{"compound": "Fe2Ni2Pt3", "space_group": "C2/m, No. 12", "method": "HSE06", "remark": "doubtful", "volume [Å³/atom]": 13.7}
{"compound": "CoCu2Ni3", "space_group": "P-3m1, No. 164", "method": "MVS", "net moment [μB/atom]": 0.66}
{"compound": "Li2O3Ta", "space_group": "C2/m, No. 12", "system": "C2/m order", "method": "r2SCAN", "mean electron mass [m_e]": 1.65}
{"compound": "F6PbRe", "space_group": "R-3m, No. 166", "method": "HSE06", "computed band gap [eV]": 3.59}
{"compound": "SeO2", "space_group": "Pmc21", "system": "-2% biaxial strain in the (010) plane", "method": "rev-vdW-DF2", "remark": "doubtful: it relaxed to a cell whose proportions differ from the given one's by over 8%", "mean electron mass [m_e]": 1.39}
{"compound": "C18H8B2N4O4", "space_group": "P-1", "system": "at 1 GPa", "method": "rVV10", "lowest optical phonon at the zone centre (negative if imaginary) [cm⁻¹]": 43.28}
{"compound": "CaMnZnF6", "space_group": "P312", "method": "HSE06", "energy of formation [eV/atom]": -3.15}
{"compound": "Cu2Se2Sr", "space_group": "C2/c, No. 15", "method": "DD-r2SCANH", "computed smallest direct gap [eV]": 2.029}